Simulation summary

## Cu2HgSiTe4 in Ama2
r²SCAN results
enthalpy of formation: -0.1 eV atom⁻¹

## Sn5Si3 in R3m
PET-OMat-S (machine-learned potential) results
enthalpy of formation: 0.1 eV atom⁻¹

## InGa3AlP5 (indium gallium aluminum phosphide) in R3m
PBEsol results
enthalpy of formation: -0.4 eV atom⁻¹

## Mg4SSe3 in P3m1
MS2 results
remark: doubtful: it includes the strain energy of another functional's geometry
enthalpy of formation: -1.4 eV atom⁻¹